Computed values

compound; theory; remark; harmonic free energy of adsorption at 10 Pa (200 °C) [eV]; harmonic free energy of adsorption at 10 Pa (300 °C) [eV]; harmonic free energy of adsorption at 10 Pa (400 °C) [eV]
Al(EtCp)(CH3CH(CH2)CH3)2* on Al/Ru-terminated RuAl(110); r²SCAN+rVV10//rev-vdW-DF2; "the same calculation in rev-vdW-DF2 missed its lab check on binding energies; an adsorbate's ring lies on the surface, and has nearly left its metal; some starts fell apart, so it may be short-lived; the slab's lower magnetic state isn't used"; -2.38; -2.02; -1.66
H2O adsorbed on the Al-terminated Ni2Al3(10-11) surface; rev-vdW-DF2; this method missed its lab check on binding energies; 0.34; 0.56; 0.77
Ti(CH3CH(CH3)O)4 on Ti5Si3 (0001), Si/Ti-terminated; optB88-vdW//rev-vdW-DF2; the same calculation in rev-vdW-DF2 missed its lab check on binding energies; -2.09; -1.72; -1.34
cyclo[CH2CH2CH2CHCH] on the Al/Cu-terminated η2-CuAl(001) surface (b < c < a setting); optB88-vdW//rev-vdW-DF2; the same calculation in rev-vdW-DF2 missed its lab check on binding energies; -0.10; 0.17; 0.44